Calculated properties

Within SOGGA, GaInMg$_{3}$O$_{6}$ [R3m] (remark: doubtful) is found to have a reciprocal of the direction-averaged inverse hole effective mass of 2.158 mₑ. La$_{2}$MgY [P4mm] was studied in SOGGA, where its near-Fermi-level density of states (DOS, window half-width ≈ 0.2 eV) equals 1.224 states/eV per atom, its average electron speed at the Fermi level equals 2.895 10⁵ m/s, its isotropic shear modulus μ (Hill approximation) equals 21.92 GPa, its VRH Young's modulus equals 53.98 GPa, its elastic stiffness constant C$_{11}$ equals 62.03 GPa and its elastic stiffness constant C$_{12}$ equals 9.50 GPa. AlAsGa$_{2}$P$_{2}$ [Cm] was studied in HSE06, where its computed direct band gap equals 2.272 eV. Within PET-OMat-S (machine-learned potential), C$_{3}$NbTa$_{2}$W$_{3}$ [P3m1] is found to have a ΔE$_{f}$ of -0.34 eV/atom. Within PET-MAD-S 1.6 (machine-learned potential), Al$_{2}$KNaPo$_{3}$Te [C2] is found to have a cell volume per atom of 33.0 Å³/atom. Within HISS, CNVW [Amm2] is found to have a near-Fermi-level density of states (DOS, window half-width ≈ 0.2 eV) of 0.066 states/eV per atom. AsGeRu$_{2}$Sr [I4mm] (+3% biaxial strain parallel to (001)) was studied in LDA, where its near-Fermi-level density of states (DOS, window half-width ≈ 0.2 eV) equals 0.457 states/eV per atom, its strain-induced change in total energy equals 24.84 meV per atom and its mean in-plane stress (negative in compression) equals 7.244 GPa. ScZn$_{2}$ [Cmmm] was studied in HSE06, where its near-Fermi-level density of states (DOS, window half-width ≈ 0.4 eV) equals 0.485 states/eV per atom. Within GGA-PBEsol, Hg$_{5}$MgS$_{2}$Te$_{4}$ [P3m1] (pressurized to 6 GPa) (remark: without LO-TO splitting) is found to have a highest-frequency Γ mode without LO–TO splitting of 397 cm^-1. Within RPA@r²SCAN, LiRh$_{2}$Sn [Fm$\bar{3}$m] is found to have a ΔE$_{f}$ of -0.59 eV/atom. Within HSE06, F$_{6}$NiSn [R$\bar{3}$] (pressurized to 2.5 GPa) is found to have a net magnetic moment μ of 0.25 μB per atom. Cd2Al2Se5 [P-3m1] was studied in rVV10, where its isotropic shear modulus μ (Hill approximation) equals 17.50 GPa, its VRH Young's modulus equals 45.83 GPa, its elastic stiffness constant C$_{11}$ equals 78.92 GPa, its elastic stiffness constant C$_{12}$ equals 35.76 GPa, its elastic stiffness constant C$_{13}$ equals 20.72 GPa and its elastic stiffness constant C$_{33}$ equals 57.34 GPa. Within r²SCAN, HfO$_{8}$Si$_{3}$ [C2/m] is found to have an average of the 6 shortest interatomic distances from the Hf site of 2.039 Å. Within GGA-PBEsol, BrCl$_{4}$IK$_{2}$S [I4] is found to have a cell volume per atom of 28.3 Å³/atom. α-Bi2SeO5 [Aem2] (+4.5% biaxial strain in the (001) plane) was studied in M06-HF, where its computed band gap E$_{g}$ equals 10.56 eV. MnSe$_{8}$V$_{3}$ [P$\bar{3}$m1] was studied in rVV10, where its near-Fermi-level density of states (DOS, window half-width ≈ 0.4 eV) equals 0.639 states/eV per atom, its spin polarization near the Fermi level equals 55.16 %, its isotropic shear modulus μ (Hill approximation) equals 22.04 GPa, its VRH Young's modulus equals 56.09 GPa, its elastic stiffness constant C$_{11}$ equals 102.2 GPa and its elastic stiffness constant C$_{12}$ equals 29.05 GPa. Within HSE06, half-Heusler IrNbSn is found to have a softest optical mode frequency at q = 0 (negative if unstable) of 194.9 cm^-1. LaCu2BiO2S2 [P4mm] was studied in r²SCAN, where its softest optical mode frequency at q = 0 (negative if unstable) equals 48.01 cm^-1. L1₁-ordered CuPt was studied in r²SCAN, where its cell length a equals 2.716 Å, its lattice parameter c equals 12.79 Å, its density equals 15.77 g/cm3, its avg. NN distance r$_{NN}$ equals 2.646 Å, its smallest first-neighbour distance of copper equals 2.646 Å and its d$_{max}$ from Cu to its first coordination shell equals 2.716 Å. As measured, it has a = 2.7, c = 12.9 Å (L1_1 (rhombohedral, ordered)). As measured, CuPt (hongshiite, R-3m) has a density of 15.63 g/cm³. LaN [P6$_{3}$/mmc] was studied in HSE06, where its computed direct band gap equals 1.290 eV. Within BEEF-vdW, 1T-Se$_{2}$Ta [P$\bar{3}$m1] (+1.6% strain along [11$\bar{2}$0], no Poisson relaxation) is found to have a near-Fermi-level density of states (DOS, window half-width ≈ 0.2 eV) of 0.585 states/eV per atom, an average electron speed at the Fermi level of 4.600 10⁵ m/s, a strain-induced change in total energy of 2.206 meV per atom and a σ (uniaxial, tension positive) of 1.778 GPa. LiGaSe2 [P3m1] was studied in GGA-PBEsol (remark: without LO-TO splitting), where its highest-frequency Γ mode without LO–TO splitting equals 430 cm^-1. Cd3ZnSeTe3 [R3m] was studied in r²SCAN+D3(BJ)-ATM, where its computed band gap E$_{g}$ equals 0.91 eV. Within SevenNet-l3i5 (machine-learned potential), Sr2Cu [I4/mmm] is found to have an isotropic shear modulus μ (Hill approximation) of 13.02 GPa, a VRH Young's modulus of 32.55 GPa, an elastic stiffness constant C$_{11}$ of 46.20 GPa, an elastic stiffness constant C$_{12}$ of 3.12 GPa, an elastic stiffness constant C$_{13}$ of 12.07 GPa and an elastic stiffness constant C$_{33}$ of 50.05 GPa.